{"formula": "orthorhombic Ir3Sn4(101) slab", "sg": "Pnma, orthorhombic", "xc": "DFT-r2SCAN", "work function Φ [eV]": 4.39}
{"formula": "Ti4Zn2O", "sg": "C2/m", "case": "(001) surface", "xc": "DFT-r2SCAN", "work function Φ [eV]": 4.03}
{"formula": "tetragonal V5Si3(111) slab", "sg": "I4/mcm, tetragonal", "xc": "DFT-PBEsol", "work function Φ [eV]": 4.43}
{"formula": "orthorhombic Ta2Ni5(100) slab", "sg": "Ibam, orthorhombic", "case": "NM calculation", "xc": "DFT-r2SCAN", "work function Φ [eV]": 4.57}
{"formula": "hexagonal SrPdSi(0001) slab", "sg": "P63/mmc, hexagonal", "xc": "DFT-r2SCAN", "work function Φ [eV]": 1.76}
{"formula": "hexagonal EuIn2(10-12) slab", "sg": "P63/mmc, hexagonal", "xc": "DFT-r2SCAN", "work function Φ [eV]": 3.52}
{"formula": "hexagonal YPd3Ga2(10-14) slab", "sg": "P63/mmc, hexagonal", "xc": "DFT-r2SCAN", "work function Φ [eV]": 4.05}
{"formula": "Zr2Ni3Si4", "sg": "Cmce", "case": "(110) surface, no spin", "xc": "DFT-r2SCAN", "work function Φ [eV]": 4.37}
{"formula": "rhombohedral Sc8ZrTi9B36(01-12) slab", "sg": "R-3m, rhombohedral", "xc": "DFT-r2SCAN", "work function Φ [eV]": 4.04}
{"formula": "Sc2InN", "sg": "P63/mmc", "case": "(10-10) surface", "xc": "r²SCAN+rVV10", "work function Φ [eV]": 3.55}
{"formula": "Ti2Ta2C3", "sg": "C2/m", "case": "(31-1) surface", "xc": "DFT-r2SCAN", "work function Φ [eV]": 3.89}
{"formula": "Y2GaSn", "sg": "P21/m", "case": "(20-1) surface", "xc": "r²SCAN+rVV10", "work function Φ [eV]": 3.42}
{"formula": "In3Se4", "sg": "R-3m", "case": "(0001) surface", "xc": "r²SCAN+rVV10", "work function Φ [eV]": 5.17}
{"formula": "Y2Co3Al9", "sg": "Cmcm", "case": "(310) surface, no spin", "xc": "DFT-r2SCAN", "work function Φ [eV]": 3.42}
{"formula": "monoclinic Sc3N2(100) slab", "sg": "C2/m, monoclinic", "xc": "DFT-r2SCAN", "work function Φ [eV]": 2.59}
{"formula": "MnP-type PdGe(011) slab", "sg": "Pnma, orthorhombic", "xc": "DFT-r2SCAN", "work function Φ [eV]": 4.67}
{"formula": "Zr8C2O", "sg": "C2/m", "case": "(100) surface", "xc": "r²SCAN+rVV10", "work function Φ [eV]": 3.56}
{"formula": "trigonal CoNiAs2(01-11) slab", "sg": "P-3m1, trigonal", "xc": "DFT-r2SCAN", "work function Φ [eV]": 4.90}
{"formula": "cubic Co2GaGe(110) slab", "sg": "Fm-3m, cubic", "xc": "DFT-r2SCAN", "work function Φ [eV]": 4.62}
{"formula": "ThNi2Si2", "sg": "I4/mmm", "case": "(103) surface, no spin", "xc": "DFT-r2SCAN", "work function Φ [eV]": 3.93}
{"formula": "Zr3AlC2 MAX phase(10-10) slab", "xc": "DFT-r2SCAN", "work function Φ [eV]": 3.35}
{"formula": "hexagonal MnRu3(20-21) slab", "sg": "P63/mmc, hexagonal", "xc": "DFT-r2SCAN", "work function Φ [eV]": 4.73}
{"formula": "cubic NdSb(100) slab", "sg": "Fm-3m, cubic", "xc": "DFT-r2SCAN", "work function Φ [eV]": 4.03}
{"formula": "trigonal Ir2Al3(02-21) slab", "sg": "P-3m1, trigonal", "xc": "DFT-r2SCAN", "work function Φ [eV]": 4.47}